First-principles data

According to LAK on r2SCAN geometries, GaAs (space group F-43m) doped with Ge to 1.4×10²¹ cm⁻³ (6.25% substitution of Ga) (periodically doped with neutral impurities, r2SCAN cell parameters from before doping, excluding SOC) (remark: the same calculation in HSE06 missed its lab check) has a computed change in E_g with doping (host-like valence edge to host-like conduction edge) of -0.235 eV.
According to ωB97M-V//ωB97X-D3(BJ), the gas-phase dissociation Se(vinyl)Cl⁻ → Se(vinyl) + Cl⁻ (remark: not checked against measurements) has a reaction energy for dissociation at 0 K of 0.58 eV.
According to LAK on r2SCAN geometries, a Zn atom (bonded to 4 O; 4.00 Å from the defect) at an O vacancy (charge +2; the missing O was bonded to 2 In and 1 Zn; nearest metals In at 2.1 Å, In at 2.4 Å, Zn at 2.7 Å, Ga at 3.1 Å and Zn at 3.4 Å) in amorphous mixed oxide of indium, gallium and zinc in the atomic proportions 2:1:2 (remark: such values missed their lab check; a learned potential made the glass) has an electric quadrupole interaction constant C_Q(⁶⁷Zn) of 27.6 MHz.
At the LC-ωPBE-D3(BJ)/SMD//B3LYP-D4 level, HF attack with Si–N bond breaking at the Si(OH)2-NH site of a Si(OH)2NH(SiH2NH) ring cluster representing silicon nitride in aqueous medium (3 extra explicit H2O, [etchant] = 1 M, direct route, no adduct) (remark: this method missed its lab check; ωB97M-V's Si-N barriers are far below those from measured etch rates) shows a Gibbs free energy of activation ΔG‡ at 25 °C for the greatest climb from the reactants or any previously reached minimum (whether or not on the path) of 56.5 kJ mol⁻¹ and a log10 of the Eyring rate constant per bond (s⁻¹) at 25 °C and 1 M etchant of 2.9.
At the PBEsol on rescaled r2SCAN geometries level, one carbon atom captured by a single vacancy in palladium (Fm-3m, cubic) (exposed to CH4 and H2 at 1 bar each, equilibrium vacancy population, compound formation suppressed) (remark: not checked against measurements; run without spin, though r2SCAN would give the crystal moments; a site further from the vacancy may bind it more) shows a log10 of the carbon solubility (atoms per host atom) at 100 °C of -30.2, a log10 of the carbon solubility (atoms per host atom) at 400 °C of -14.0 and a log10 of the carbon solubility (atoms per host atom) at 800 °C of -6.3.
At the r2SCAN level, Ca-doped wurtzite ZnO with Ca on 25% of cation sites (film orientation (0001), +1% biaxial strain, Zn36Ca12O48 simulation cell, one quasi-random structure) (remark: not checked against measurements) shows a unit-cell dimension a of 3.412 Å and a lattice constant c of 5.154 Å.
At the r2SCAN ΔSCF on r2SCAN+rVV10 geometries level, an F atom (in ClF2; bonded to Cl, and to In of the surface) of reacted ClF3 (split into ClF2 (on In and O) and F (on Zn)) on bare amorphous InGaZnO4 substrate (adsorbate coverage of 0.86 per nm²) (remark: not checked against measurements; one small patch, and a learned potential made the glass; other products may be lower) shows an initial-state part of the F 1s shift (relative to F bonded to Cl in gaseous ClF3, the mean over its unlike such atoms) of -0.40 eV.
According to transition-state theory on PBE0-D3(BJ), the gas-phase reaction WCp2H2 + H2O → WCpH2(OH) + CpH (remark: not checked against measurements; the barrier from the reactants' complex may be much higher) has a log10(k_obs/s⁻¹) under pseudo-first-order conditions, 100 Pa co-reactant, 200 °C of -15.7, a log10(k_obs/s⁻¹) under pseudo-first-order conditions, 100 Pa co-reactant, 300 °C of -12.5 and a log10(k_obs/s⁻¹) under pseudo-first-order conditions, 100 Pa co-reactant, 400 °C of -10.3.
According to a collision-limit estimate on ωB97M-V//PBE0-D3(BJ), the gas-phase reaction HfCp(NMe2)3 → HfCp(NMe2)2 + NMe2 (remark: not checked against measurements) has a log10 of the upper limit to the high-pressure-limit rate constant (s⁻¹) at 200 °C of -21.3, a log10 of the upper limit to the high-pressure-limit rate constant (s⁻¹) at 300 °C of -14.1 and a log10 of the upper limit to the high-pressure-limit rate constant (s⁻¹) at 400 °C of -9.1.
According to r2SCAN, C at the coincidence interface of Ir(111) with N-terminated WC-type TaN(0001) (one solute atom per 1.02 nm², matched at 16:13 surface cells, rotated by 13.9°, TaN strained by 2.7% and 2.7%) (remark: not checked against measurements; an idealized interface, with no sites tried inside the TaN) has a lowest segregation energy, referenced to an interstitial site in bulk Ir (negative values favour segregation) of -1.46 eV.
At the HSE06 level, O_i point defect near the interface of a-SiO2 on a-InGaZnO4 (3.2 Å into the amorphous InGaZnO4 from interface 2, bonded to 2 In + 1 O at charge +1, bonded to 3 In + 1 Zn at charge -2, Fermi level at the VBM of amorphous InGaZnO4, against O2 molecules) (remark: one site in one model; includes a wider rearrangement of the stack; not checked against measurements) shows a defect formation energy in charge state +1 of -0.94 eV and a defect formation energy in charge state 0 of 0.58 eV.
According to transition-state theory on rev-vdW-DF2//r2SCAN+rVV10, the reaction SiMe2(nBu)(NMe2) → C8H20NSi* + H* (by C-H scission, with the H going to the surface's N; SiMe2(nBu)(NMe2) = butyl(dimethylamino)dimethylsilane) on clean TiN(100) (cell footprint 1.16 nm², gas pressure set to 10 Pa) (remark: this method missed its lab check on sticking probabilities; crowded by its periodic images; with estimated vibrations) has a base-10 logarithm of the unimolecular rate constant from the adsorbed state in s⁻¹ at 250 °C of 2.6.
At the HSE06 + Boltzmann transport with a constant mean free path level, B2 CuY (DFT-r2SCAN optimised crystal structure) (remark: not checked against measurements) shows a three-axis-averaged transverse orbital Δρ/ρ(0) at Bℓ = 100 T nm (ℓ the mean free path) of 0.36 %, a three-axis-averaged transverse orbital Δρ/ρ(0) at Bℓ = 1000 T nm (ℓ the mean free path) of 16 %, a longitudinal orbital MR ratio [ρ(B) − ρ(0)]/ρ(0) at Bℓ = 100 T nm, three-axis mean of 0.072 % and a longitudinal orbital MR ratio [ρ(B) − ρ(0)]/ρ(0) at Bℓ = 1000 T nm, three-axis mean of 1.8 %.
According to r2SCAN+rVV10, a 5-atom Ir cluster on bare WC(0001), ending in W (unreacted with the surface) (remark: this method missed its lab check; a larger cell may hold a lower, longer shape) has an energy of the heaped or upright form less the flat-lying form of 2.94 eV.
According to DD-r2SCAN, a vacant N site next to Cd incorporated on the Ga sublattice in wurtzite gallium nitride (P6_3mc, hexagonal) (spin state with total moment 0 μB for defect charge +2 and 1 μB for defect charge +1) (remark: one charge is never the lowest (negative U); such values missed their lab check) has a Franck–Condon energy E_FC in final charge state +2, from the ground-state geometry of initial charge state +1 of 0.81 eV, a S_HR in charge state +2, from the geometry of charge state +1 of 43, an effective vibrational energy ħΩ of the charge +2 state along the +2/+1 configuration coordinate of 16 meV, a Franck–Condon energy E_FC in final charge state +1, from the ground-state geometry of initial charge state +2 of 0.93 eV, a S_HR in charge state +1, from the geometry of charge state +2 of 45 and an effective vibrational energy ħΩ of the charge +1 state along the +2/+1 configuration coordinate of 18 meV.
According to PBE0-D3(BJ), gaseous GeMe3(hfac) (hfac: hexafluoroacetylacetonato) has a magnitude of the dipole moment of 3.44 D, an E(HOMO) of -7.80 eV, a computed ε_LUMO − ε_HOMO of 5.37 eV, an E_ZPVE of 465.7 kJ mol⁻¹, a molar entropy under standard conditions of pressure, 298 K of 617 J/(mol K) and a harmonic frequency of the strongest IR band of 1292 cm^-1.